Simulation summary

Crystal, Symmetry, Theory, Calculated bandgap [eV]
MgTiCuIn, P4mm, HSEsol, 0.00